Computed values

Crystal, Space group, System, Method, Remark, Result
MoK2O4, C2/m, "(1 0 0) facet, K termination above O, 2 O, K and MoO, from the bulk band edges", r2SCAN, -, electron affinity (EA) 0.28 eV
La2Se3O9, Pnma, "H interstitial (H_i), Δμ at the growth limit of lowest defect ΔHf", r2SCAN with HSE06 band edges, -, "formation energy (charge +1, Fermi level at VBM) -1.61 eV; formation energy (charge 0, Fermi level at VBM) 2.09 eV; formation energy (charge -1, Fermi level at VBM) 4.70 eV"
α-quartz SiO2, P3221, pair made of a S-for-O substitution and the F interstitial (S_O–F_i), PBE0, S_O–F_i(+3) can rearrange into a lower defect; S_O–F_i(+3) may not be converged; the host may rearrange around S_O–F_i(+3), metastable (3+/2+) level relative to the valence band maximum 0.55 eV
Ag3BO3, R-3c, O vacancy, r2SCAN with HSE06 band edges, further charges may be stable, "PL FWHM (300 K, electron capture, initial charge +2) 0.36 eV"